a mean-field microkinetic model on r2SCAN+rVV10//rev-vdW-DF2 (worse than guessing on published processes) gives thermal ALD of HfSi on Si-terminated HfSi(210) (axes b < c < a) from Hf(CH3O)(MeCp)2(CH3), then SiH4, then H2 (doses: 10 Pa for 2 s then 100 Pa for 10 s then 100 Pa for 10 s, with 5 s purges) (remark: this model missed its lab check; the model has no sink for the precursor's carbon, so any that stays limits growth; no growth of HfSi, with solid SiC favoured; that may be false, as this functional puts deposition too far uphill) a net Hf gain per ALD cycle at a substrate temperature of 100 °C of 0.00 atoms/nm², a net Si gain per ALD cycle at a substrate temperature of 100 °C of 0.00 atoms/nm², a net Hf gain per ALD cycle at a substrate temperature of 200 °C of 0.00 atoms/nm², a net Si gain per ALD cycle at a substrate temperature of 200 °C of 0.00 atoms/nm², a net Hf gain per ALD cycle at a substrate temperature of 300 °C of 0.00 atoms/nm² and a net Si gain per ALD cycle at a substrate temperature of 300 °C of 0.00 atoms/nm².